Within r2SCAN, Sc-site Cu at the [001] symmetric tilt Σ5 (210) boundary in the L1₂ intermetallic Al₃Sc (solute coverage of one atom per 1.12 nm²) (remark: not checked against measurements) is found to have a Rice-Wang change in work of separation per solute atom, solute at its most stable site on either fracture surface (negative if embrittling) of 0.16 eV, a change in work of separation per unit area (solute at its most stable site on either fracture surface) of 0.02 J/m2 and a free-surface segregation energy ΔE_seg^FS in Al₃Sc, relative to the solute on a substitutional bulk site, for the most stable site on either fracture surface (negative = segregation favored) of -1.08 eV.